Computed values

Calculations on Si substituting for Ga (site 2 of 2) in GaB2As3 [P3m1] (16.7% Si) with r2SCAN yield a density of states within about 0.4 eV of the Fermi level of 0.195 states/eV per atom. Calculations on an Au substitutional on Zn (Au$_{Zn}$) in HgZnTe$_{2}$ [R3m, #160] (site fraction 1/7) with PBEsol+D3 (remark: doubtful: it includes the strain energy of another functional's geometry) yield a substitution energy of 1.07 eV. With r2SCAN, we obtain for Ni$_{2}$SiGe [Pmc2$_{1}$, #26] a density of states within about 0.4 eV of the Fermi level of 0.286 states/eV per atom. With PET-OMAD-S (machine-learned potential), we obtain for the (10-10) surface of Na2LiGa3S3Se3 [P31m] (11.1 Å film) (remark: doubtful: the cells may differ in a second way, such as a distortion that only some of them made, so their differences needn't come from the stated change) a surface energy of 0.04 J/m². With PBE+D4, we obtain for a neutral vacancy on the S sublattice (V$_{S}$) (site 1 of 6) in InSb$_{3}$S$_{6}$ [Cm, #8] (30-site supercell) a calculated widest gap near the Fermi level of 0.319 eV and a calculated gap between filled and empty levels of 0.319 eV. With HSE06, we obtain for wurtzite MgTe (11$\bar{2}$0) (thickness t = 6.8 Å) a calculated smallest direct gap of 3.520 eV. Measurements on bulk MgTe (β, wurtzite, P63mc) find a band gap of 3.49 eV (direct). Calculations on YNaOS [P3m1, #156] with HSE06@PBE yield a calculated smallest direct gap of 4.895 eV. Calculations on WTa$_{2}$ (010) [Fmmm, #69] (thickness t = 4.6 Å) with EAM (force field) yield a surface energy of 2.14 J/m². With LDA, we obtain for the (11-20) surface of Zn5S3Se2 [R3m] (5.7 Å film) an electron affinity of 3.77 eV. Calculations on a sheet of V$_{2}$ClF$_{2}$Br$_{3}$ with WC yield a net moment of 0.50 μB per atom. Calculations on Y$_{2}$AlInN$_{4}$ [Pmm2, #25] with PET-OMAD-S (machine-learned potential) yield an energy of formation of -1.10 eV per atom. With rev-vdW-DF2, we obtain for molybdomenite (PbSeO$_{3}$) an energy of formation of -1.17 eV per atom. Experiment gives it a formation enthalpy of -127.3 kcal/mol (298 K). With PBE, we obtain for HfZrN2 [P-6m2] an energy of formation of -1.71 eV per atom. With PBE, we obtain for a neutral Li interstitial defect (Li$_{i}$) in Ge$_{3}$Si$_{3}$N$_{8}$ [P$\bar{6}$, #174] (28-site supercell) a calculated widest gap near the Fermi level of 2.747 eV and a calculated gap between filled and empty levels of 0.000 eV. With PBE, we obtain for D022 VNi$_{3}$ (100) [I4/mmm, #139] (thickness t = 3.5 Å) a density of states within about 0.2 eV of the Fermi level of 1.594 states/eV per atom. Calculations on Bi$_{3}$SbS$_{2}$Te$_{2}$Se$_{2}$ [Cm, #8] with rev-vdW-DF2 yield an energy of formation of -0.34 eV per atom.